DFT results

1. bare (-111) surface of monoclinic HfO<sub>2</sub>, surface Hf atom (bonded to 6 O, and to N of the adsorbate; 0.9 Å below the adsorbate-free surface's top heavy atom; one of 3 alike) beside the adsorbed product of the step Zr(NMe2)4 → Zr(NMe2)3* + NMe2*, at a coverage of 0.76/nm²: HSE06 ΔSCF on r2SCAN+rVV10 geometries (remark: its lab check passed, but had no case like this; the product may have lower forms; less sure for a transition metal in a compound) core-level Hf 4f7/2 binding-energy shift (relative to the substrate's own line) -0.01 eV